Computed values

| Compound | Symmetry | Case | Theory | Lowest optical phonon at the zone centre (negative if imaginary) [cm⁻¹] |
|---|---|---|---|---|
| TaVAl | Imma | - | MACE-MPA-0 (machine-learned potential) | 81.47 |
| Nb3Au2 | I4/mmm | uniaxial [100] strain of +3%, laterally clamped | HSE06 hybrid DFT | 87.48 |
| Li5AgCu4 | Cmmm | uniaxial [100] strain of -2.25%, laterally clamped | DFT (PBEsol) | 59.49 |
| Ca2SiO4 | Fddd | - | rigid-ion Morse (force field) | 94.16 |
| Pt3Cu2 | R-3m | at 12 gigapascals | DFT (PBEsol) | 51.77 |
| In3GaAl2As6 | P3m1 | - | DFT (PBEsol) | 29.98 |
| Ti2ZrNi4Sb4 | I-42m | - | DFT (PBEsol) | 102.4 |
| TiAlC2 | P4/mmm | - | HISS+SOC | 245.6 |
| Ga | Cmcm | - | DFT (PBEsol) | 50.27 |
| MoBr6 | P-31m | at 1.5 GPa | r2SCAN+D3(BJ) | 59.29 |
| AlSn3Cu2 | Fmm2 | - | DFT (PBEsol) | 70.78 |
| hcp Lu | - | (11-20) in-plane biaxial strain of +1% | HSE06 hybrid DFT | 62.59 |